DFT results

| Crystal | Case | Theory | Remark | Result |
|---|---|---|---|---|
| neutral Ta–O bond hydrolysis in TaO(OH)2–OTaO(OH)2 (Ta2O5 cluster model) in water | 2 further explicit waters, in pure water, hydrolysis | PBE0-D3(BJ)/SMD//B3LYP-D4 | this method missed its lab check; rough, as its top isn't a saddle; the metal has fewer neighbors than in many solids, so may react far more easily than its film; the metal may hold too few waters; ωB97M-V's barriers on metals are below measured ones; forms with a further bridge, which can be much lower, were left out | Gibbs energy barrier at 25 °C (largest rise from the reactants or any minimum reached first) 47.4 kJ/mol; log10 of the Eyring rate per bond in s⁻¹ (25 °C, in pure water) 4.5 |
| aqueous cleavage of the Si-N bond of Si(OPO(OH)2)(OH)2-NHSiH3 (a cluster model of nitride in phosphoric acid) by HF with H3PO4 | 3 further explicit waters, etchant at 1 mol/L, its parts already together, an alternative to the lowest path found, associative path | r2SCAN-D4/SMD//B3LYP-D4 | this method missed its lab check; ωB97M-V's Si-N barriers are far below those from measured etch rates | Gibbs energy barrier at 25 °C (largest rise from the reactants or any minimum reached first) 25.0 kJ/mol |
| aqueous cleavage of the Ga-O bond of [Ga(OH)3-OSi(OH)3]⁻ (a cluster model of a silicate of Ga) by H2O2 (keeping its O-O bond) | 3 further explicit waters, etchant at 1 mol/L, an alternative to the lowest path found, a path on which the metal first binds the new group | PBE0-D3(BJ)/SMD//B3LYP-D4 | this method missed its lab check; the metal has fewer neighbors than in many solids, so may react far more easily than its film; the metal may hold too few waters; ωB97M-V's barriers on metals are below measured ones; forms with a further bridge, which can be much lower, were left out | Gibbs energy barrier at 25 °C (largest rise from the reactants or any minimum reached first) 71.3 kJ/mol |
| aqueous Si–N cleavage in a silicon nitride cluster model (ring SiF2NH(SiH2NH)3, site SiF2-NH, etchant HF) | 3 further explicit waters, etchant at 1 mol/L, associative path | ωB97M-V/C-PCM//B3LYP-D4 | this method missed its lab check; ωB97M-V's Si-N barriers are far below those from measured etch rates | Gibbs energy barrier at 25 °C (largest rise from the reactants or any minimum reached first) 47.0 kJ/mol; log10 of the Eyring rate per bond in s⁻¹ (25 °C, 1 mol/L of etchant) 4.6 |
| H2O2 oxidation of the Si–H bond in Si(OSiH3)2(SiH3)-H in water in the presence of HF (cluster model of native oxide on Si) | 3 further explicit waters, etchant at 1 mol/L, its parts already together, an alternative to the lowest path found, one-step oxidation | PBE0-D3(BJ)/SMD//B3LYP-D4 | this method missed its lab check | Gibbs energy barrier at 25 °C (largest rise from the reactants or any minimum reached first) 126.9 kJ/mol |
| aqueous cleavage of the Si-C bond of SiH-CH2 at a corner of the cage Si4(CH2)6, whose other corners bear H (a cluster model of SiC) by water | 3 further explicit waters, in pure water, associative path | LC-ωPBE-D3(BJ)/SMD//B3LYP-D4 | this method missed its lab check | Gibbs energy barrier at 25 °C (largest rise from the reactants or any minimum reached first) 226.3 kJ/mol; log10 of the Eyring rate per bond in s⁻¹ (25 °C, in pure water) -26.9 |
| Si–H bond of the SiGe model cluster Si(GeH3)3–H oxidized by aqueous H2O2 in the presence of F⁻ | 3 further explicit waters, etchant at 1 mol/L, its parts already together, multistep oxidation | PBE0-D3(BJ)/SMD//B3LYP-D4 | this method missed its lab check | Gibbs energy barrier at 25 °C (largest rise from the reactants or any minimum reached first) 118.8 kJ/mol; log10 of the Eyring rate per bond in s⁻¹ (25 °C, 1 mol/L of preassociated etchant) -8.0 |
| cleavage of the Ti–O bond by aqueous F⁻ in the Ti(OH)3-OTi(OH)3 cluster model of TiO2 | 1 further explicit water, etchant at 1 mol/L, an alternative to the lowest path found, a path on which the metal first binds the new group | PBE0-D3(BJ)/SMD//B3LYP-D4 | this method missed its lab check; the metal has fewer neighbors than in many solids, so may react far more easily than its film; the metal may hold too few waters; with so few waters the barrier may be far off; ωB97M-V's barriers on metals are below measured ones; forms with a further bridge, which can be much lower, were left out | Gibbs energy barrier at 25 °C (largest rise from the reactants or any minimum reached first) 58.2 kJ/mol |
| oxidative attack of aqueous ClO⁻ on the Si–Ge bond of the SiH(GeH3)2–GeH3 cluster model of SiGe | 3 further explicit waters, etchant at 1 mol/L, multistep oxidation | LC-ωPBE-D3(BJ)/SMD//B3LYP-D4 | this method missed its lab check; only the oxidant's O transfer was searched, and its Cl transfer may be much faster; ωB97M-V's barriers for Ge and SiGe are far above those from measured etch rates | Gibbs energy barrier at 25 °C (largest rise from the reactants or any minimum reached first) 90.6 kJ/mol; log10 of the Eyring rate per bond in s⁻¹ (25 °C, 1 mol/L of etchant) -3.1 |
| water-induced W–N bond breaking at an oxidized tungsten nitride surface under aqueous conditions (cluster model: WO2(OH)-NHWO2OH) | 3 further explicit waters, in pure water, hydrolysis | PBE0-D3(BJ)/SMD//B3LYP-D4 | this method missed its lab check; the metal has fewer neighbors than in many solids, so may react far more easily than its film; the metal may hold too few waters; ωB97M-V's barriers on metals are below measured ones; forms with a further bridge, which can be much lower, were left out | Gibbs energy barrier at 25 °C (largest rise from the reactants or any minimum reached first) 22.8 kJ/mol; log10 of the Eyring rate per bond in s⁻¹ (25 °C, in pure water) 8.8 |
| neutral Ge–Si bond hydrolysis in GeH2(SiH3)–SiH3 (SiGe cluster model) in water | no further explicit waters, etchant at 1 mol/L, direct path with no adduct | ωB97M-V/C-PCM//B3LYP-D4 | this method missed its lab check; ωB97M-V's barriers for Ge and SiGe are far above those from measured etch rates | Gibbs energy barrier at 25 °C (largest rise from the reactants or any minimum reached first) 219.3 kJ/mol; log10 of the Eyring rate per bond in s⁻¹ (25 °C, in pure water) -25.6 |
| aqueous cleavage of the Hf-O bond of Hf(OSiH3)2(OH)-OSiH3 (a cluster model of a silicate of Hf) by water | 3 further explicit waters, in pure water, hydrolysis | ωB97M-V/C-PCM//B3LYP-D4 | this method missed its lab check; the metal has fewer neighbors than in many solids, so may react far more easily than its film; the metal may hold too few waters; ωB97M-V's barriers on metals are below measured ones; forms with a further bridge, which can be much lower, were left out | Gibbs energy barrier at 25 °C (largest rise from the reactants or any minimum reached first) 75.3 kJ/mol; log10 of the Eyring rate per bond in s⁻¹ (25 °C, in pure water) -0.4 |
| bond-cleaving attack of water, assisted by H3PO4, on the Si–O bond of the SiON cluster model Si(NH2)(OH)2-OSiH3 in the aqueous phase | 3 further explicit waters, etchant at 1 mol/L, associative path | ωB97M-V/C-PCM//B3LYP-D4 | this method missed its lab check; probably overstates the barrier, as another protonated group would leave first; rough, as its top isn't a saddle | Gibbs energy barrier at 25 °C (largest rise from the reactants or any minimum reached first, even off the path) 67.1 kJ/mol; log10 of the Eyring rate per bond in s⁻¹ (25 °C, 1 mol/L of etchant) 1.0 |
| the aqueous cleavage of the Ge-O bond of Ge(OH)3-OSiH3 (a cluster model of SiGe's oxide) by OH⁻ | 6 further explicit waters, etchant at 1 mol/L, associative path | ωB97M-V/SMD//B3LYP-D4 | this method missed its lab check | Gibbs energy barrier at 25 °C (largest rise from the reactants or any minimum reached first) 32.8 kJ/mol; log10 of the Eyring rate per bond in s⁻¹ (25 °C, 1 mol/L of etchant) 7.0 |
| cleavage of the Ga–N bond by aqueous F⁻ in the GaCl2(H2O)-NHGa(OH)2(H2O) cluster model of GaN | 3 further explicit waters, etchant at 1 mol/L, a path on which the metal first binds the new group | ωB97M-V/C-PCM//B3LYP-D4 | this method missed its lab check; the metal has fewer neighbors than in many solids, so may react far more easily than its film; the metal may hold too few waters; ωB97M-V's barriers on metals are below measured ones; forms with a further bridge, which can be much lower, were left out | Gibbs energy barrier at 25 °C (largest rise from the reactants or any minimum reached first) 38.2 kJ/mol; log10 of the Eyring rate per bond in s⁻¹ (25 °C, 1 mol/L of etchant) 6.1 |
| Si–O scission by 2 HF(aq) in the Si(OH)F2-OSi(OH)3 cluster representing SiO2 | 3 further explicit waters, etchant at 1 mol/L, its parts already together, an alternative to the lowest path found, associative path | r2SCAN-D4/SMD//B3LYP-D4 | this method missed its lab check | Gibbs energy barrier at 25 °C (largest rise from the reactants or any minimum reached first) 28.9 kJ/mol |